Simulation summary

When HfSi2 (space group Cmcm) (stoichiometric crystal) is calculated with r2SCAN + transition-state theory with r2SCAN vibrations (remark: this method missed its lab check on diffusion in compounds; a lower path may exist), the local Arrhenius slope at 300 °C, as an activation energy, of the net-transport (not tracer) diffusivity of Hf in the b direction is 6.27 eV, the log10 of the mass-transport (non-tracer) diffusion coefficient of Hf along the b axis in cm²/s at 100 °C is -84.0, the log10 of the mass-transport (non-tracer) diffusion coefficient of Hf along the b axis in cm²/s at 300 °C is -54.5, the log10 of the mass-transport (non-tracer) diffusion coefficient of Hf along the b axis in cm²/s at 400 °C is -46.3, the Arrhenius prefactor for net Hf transport diffusivity (not tracer diffusivity) along b is 4 cm²/s and the activation volume ΔV* of the net-transport diffusion coefficient of Hf along b (not the tracer coefficient) is 1.10 atomic volumes. We ran r2SCAN + transition-state theory with r2SCAN vibrations on dihafnium silicide (space group #140) (0.2 at% Hf above stoichiometry) (remark: this method missed its lab check on diffusion in compounds; a lower path may exist) and found that its activation energy for net-transport (non-tracer) diffusion of Hf in the basal plane at 300 °C is 5.92 eV, its log10 of the mass-transport (not tracer) diffusion coefficient of Hf in cm²/s at 100 °C in the basal plane is -82.2, its log10 of the mass-transport (not tracer) diffusion coefficient of Hf in cm²/s at 300 °C in the basal plane is -54.3, its log10 of the mass-transport (not tracer) diffusion coefficient of Hf in cm²/s at 400 °C in the basal plane is -46.5, its pre-exponential factor of the net-transport (non-tracer) diffusion coefficient of Hf in the basal plane is 0.007 cm²/s and its basal-plane activation volume ΔV* of the net-transport diffusion coefficient of Hf (not the tracer coefficient) is 0.77 atomic volumes. When hafnium monosilicide (space group #62) (stoichiometric composition) is calculated with r2SCAN + transition-state theory with r2SCAN vibrations (remark: this method missed its lab check on diffusion in compounds; a lower path may exist), the Ea of Hf net-transport diffusivity (not tracer) at 300 °C, ∥ c is 6.09 eV, the log10 of the mass-transport (non-tracer) diffusion coefficient of Hf along the c axis in cm²/s at 100 °C is -82.2, the log10 of the mass-transport (non-tracer) diffusion coefficient of Hf along the c axis in cm²/s at 300 °C is -53.6, the log10 of the mass-transport (non-tracer) diffusion coefficient of Hf along the c axis in cm²/s at 400 °C is -45.6, the D0 of Hf for net transport (not tracer), ∥ c is 0.9 cm²/s and the activation volume ΔV* of the net-transport diffusion coefficient of Hf along c (not the tracer coefficient) is 1.60 atomic volumes. When HfAl (space group #63) (0.2 at% Al above stoichiometry) is calculated with r2SCAN + transition-state theory with r2SCAN vibrations (remark: this method missed its lab check on diffusion in compounds; a lower path may exist), the local Arrhenius slope at 300 °C, as an activation energy, of the net-transport (not tracer) diffusivity of Hf in the a direction is 4.03 eV, the log₁₀(Da / cm² s⁻¹) for net Hf transport at 100 °C (non-tracer) is -57.4, the log₁₀(Da / cm² s⁻¹) for net Hf transport at 300 °C (non-tracer) is -38.6, the log₁₀(Da / cm² s⁻¹) for net Hf transport at 400 °C (non-tracer) is -33.3, the D0 of Hf along the a axis for net transport (not tracer diffusion) is 0.0007 cm²/s and the activation volume for net-transport (non-tracer) diffusion of Hf along the a axis is 1.03 atomic volumes.